Simulation summary

Ge5Si2Sn in Cmm2, no. 35, +1.5% biaxial strain parallel to (001) | DFT-r2SCAN | lowest zone-centre optic mode frequency (negative when imaginary) 75.21 cm^-1